{"compound": "MnInF3", "space_group": "Pm-3m", "method": "r2SCAN+U", "EFG V_zz (Mn) [×10²¹ V/m²]": 0.00, "EFG V_zz (In) [×10²¹ V/m²]": 0.00, "EFG V_zz (F) [×10²¹ V/m²]": 5.54, "η of the EFG at F": 0.00}
{"compound": "SrCuSb", "space_group": "I41md", "method": "r2SCAN+rVV10", "strontium 4d density of states at the Fermi energy per eV per strontium atom": 0.22, "copper 3d density of states at the Fermi energy per eV per copper atom": 0.042, "antimony 5s density of states at the Fermi energy per eV per antimony atom": 0.001, "antimony 5p density of states at the Fermi energy per eV per antimony atom": 0.15}